WO2Cl2 + BCl3 → WO(BCl2O)Cl3 (addition, gas phase) by CCSD(T)//ωB97X-D3(BJ) (remark: not checked against measurements) => ΔH of reaction at 298 K -76.8 kJ/mol
two-atom system of uncharged Na and Mg in free space, lowest electronic state found, head-on collision, vs. center-of-mass energy by scalar-relativistic LDA (remark: not checked against measurements) => minimum interatomic separation R_min in a collision at 1 eV 2.179 Å, minimum interatomic separation R_min in a collision at 3 eV 1.804 Å, minimum interatomic separation R_min in a collision at 10 eV 1.334 Å, minimum interatomic separation R_min in a collision at 30 eV 1.036 Å, minimum interatomic separation R_min in a collision at 100 eV 0.785 Å, minimum interatomic separation R_min in a collision at 300 eV 0.539 Å
aqueous cleavage of the Si-O bond of SiF3-OSO2OH (a cluster model of SiO2 in sulfuric acid) by HF2⁻, 3 extra explicit H2O, [etchant] = 1 M, associative pathway by PBE0-D3(BJ)/SMD//B3LYP-D4 (remark: this method missed its lab check) => G(reactant complex) − G(separated reactants) at 25 °C -67.8 kJ/mol, Gibbs free energy at 25 °C of adduct intermediate Int1 referenced to the infinitely separated reactants -112.4 kJ/mol, G(TS2) − ΣG(isolated reactants) for the Si–O bond-forming step at 25 °C -89.4 kJ/mol, relative Gibbs energy of the adduct INT2 (25 °C, separated reactants as zero) -106.2 kJ/mol, ΔG‡(TS3) relative to separated reactants (Si–O scission + 2 H transfers, 25 °C) -93.6 kJ/mol, relative Gibbs energy of the post-reaction complex (25 °C, separated reactants as zero) -137.1 kJ/mol
4H-SiC in P63mc, Pd on Si's site, in its lowest form at each charge by DFT-HSE06 (remark: not checked against measurements) => CTL (+1/0) referenced to the valence band edge, cell volume changed hydrostatically by -1.5% 1.024 eV, CTL (+1/0) referenced to the valence band edge, cell volume changed hydrostatically by +1.5% 0.988 eV, Fermi level above E_V at which the stable charge state changes between +1 and 0, with -2% biaxial strain in the (001) plane 1.047 eV, Fermi level above E_V at which the stable charge state changes between +1 and 0, with +2% biaxial strain in the (001) plane 0.802 eV, Fermi level above E_V at which the stable charge state changes between +1 and 0, for the lowest-energy defect orientation at -1% strain under uniaxial stress along [100] 0.916 eV, Fermi level above E_V at which the stable charge state changes between +1 and 0, for the lowest-energy defect orientation at +1% strain under uniaxial stress along [100] 0.902 eV
Cl⁻ + RuCl2(OH)⁺ ion-pair channel of gas-phase RuCl3(OH) under electron impact by r2SCAN-D4//ωB97X-D3(BJ) (remark: not checked against measurements) => thermochemical reaction threshold ΔE(0 K) 7.95 eV
Cu(111) (clean surface), reaction Hf(MeCp)2Me(OMe) → Hf(MeCp)2(OMe)* + Me* (Hf(MeCp)2Me(OMe) = methoxo(methyl)bis(methylcyclopentadienyl)hafnium) at a full inhibitor layer of butylphosphonic acid (bound by BuPO3H2 → PC4H10O3* + ½ H2; 5.4 per nm²), at a gas pressure of 10 Pa, in a 1.48 nm² simulation cell by transition-state theory on optB88-vdW//r2SCAN+rVV10 (remark: not checked against measurements; a surface atom is drawn up, over an unknown barrier; from a constrained structure, not a true saddle; the inhibitors move aside, over an unknown barrier; the top may be a constrained point on the way into the layer; with estimated vibrations) => Arrhenius activation energy referenced to the adsorbed state at 250 °C 2.95 eV, log10 k_fwd (k_fwd in s⁻¹, adsorbed reactant) at 250 °C -15.7, log10 of the gross forward rate per site in s⁻¹ at 250 °C, not corrected for the reverse reaction -24.1
amorphous ternary oxide containing indium and gallium in a mole ratio of 1 to 1, Ga atom (bonded to 4 O; 2.89 Å from the defect) at an O vacancy (charge +2; the missing O was bonded to 1 In and 3 Ga; nearest metals In at 2.0 Å, Ga at 2.3 Å, Ga at 2.5 Å, Ga at 2.6 Å and Ga at 2.9 Å) by HSE06 on r2SCAN geometries (remark: such values missed their lab check; a learned potential made the glass) => NQCC C_Q for Ga-71 34.0 MHz
wurtzite AlN co-doped with Mg (16.7% of cation sites) and Zr (16.7% of cation sites), (0001) film, 0% biaxial strain, one Al32Mg8Zr8N48 SQS by DFT-PBEsol (remark: not checked against measurements) => a-axis lattice constant 3.251 Å, cell length c 5.034 Å
the gas-phase dissociative ionization e⁻ + InMeBr2 → InBr2 + CH3⁺ + 2 e⁻ by CCSD(T)//ωB97X-D3(BJ) (remark: not checked against measurements) => thermochemical reaction threshold ΔE(0 K) 12.43 eV
amorphous multicomponent oxide with In, Ga and Zn cations in a mole ratio of 1:3:2, O atom (bonded to 2 Ga and 1 Zn; 2.91 Å from the defect) at an O vacancy holding two H (charge 0; as two H on metals; the missing O was bonded to 2 In and 1 Ga; nearest metals In at 1.8 Å, Ga at 1.8 Å, In at 2.3 Å, Ga at 3.1 Å and Ga at 3.2 Å) by HSE06 on r2SCAN geometries (remark: such values missed their lab check; a learned potential made the glass) => ¹⁷O C_Q -4.28 MHz
α-cristobalite SiO2(101) with 4.9 single silanols per nm², etch step (*O)3SiH + H2O(g) → (*O)3Si(OH) + H2(g) (H2O replacing H), 1.63 nm² cell by transition-state theory on RPBE//r2SCAN+rVV10 (remark: r2SCAN+rVV10 missed its lab check on barriers) => log10 of the forward rate per vacant site (s⁻¹) from the gas at a reactant partial pressure of 1 Torr and 25 °C -25.0, log10 of the forward rate per vacant site (s⁻¹) from the gas at a reactant partial pressure of 1 Torr and 250 °C -13.5, log10 of the forward rate per vacant site (s⁻¹) from the gas at a reactant partial pressure of 1 Torr and 600 °C -7.3, log₁₀ of the surface reaction rate constant k (s⁻¹) from the adsorbed state at 25 °C -19.8, log₁₀ of the surface reaction rate constant k (s⁻¹) from the adsorbed state at 250 °C -6.0, log₁₀ of the surface reaction rate constant k (s⁻¹) from the adsorbed state at 600 °C 1.3
cubic W (tungsten) in Pm-3n, H at a vacancy trap site, the lowest of the inequivalent W sites, H next to 4 W, including the vacancy's formation, H taken from H2 gas by r2SCAN+rVV10 on rescaled r2SCAN geometries (remark: not checked against measurements) => solution energy without ZPE correction 3.48 eV, solution energy including r2SCAN zero-point energy 3.49 eV
InGaZnO4 (R3m) with W on 25% of the Zn sites (3.1×10²¹ cm⁻³), crystal with Ga and Zn in separate layers, periodic array of neutral dopants, at the undoped r2SCAN lattice, site symmetry m, no spin-orbit coupling by DFT-r2SCAN (remark: not checked against measurements; another form is close in energy, and other methods may prefer it; its carriers are neither clearly free nor bound) => dopant-induced CB edge shift (host-core reference) -0.169 eV, retained spectral weight at the conduction band minimum (CBM) 86 %, fraction of the conduction band edge state on tungsten 5.9 %, difference in conduction band edge energy between spin channels (minority minus majority) 0.247 eV
a parallel bilayer of ZrSe2 in AbC AbC stacking, sites lettered from the bottom, anions in capitals by optB86b-vdW (remark: not checked against measurements) => valence band edge referenced to the upper vacuum level -5.675 eV, conduction band minimum relative to the top vacuum level -5.359 eV
gas-phase reaction B(iPr)Cl2 → BCl2 + iPr by ωB97M(2)//PBE0-D3(BJ) (remark: not checked against measurements) => BDE at 298 K 421.9 kJ/mol
gaseous 1-methoxy-2-methyl-2-propanol (Hmmp), O atom (bonded to H and C), single molecule in vacuum by r2SCAN on r2SCAN+rVV10 geometries => O Bader charge (ground state) -1.15 e, Bader charge on O in the core-hole state, including the charge of the hole -0.78 e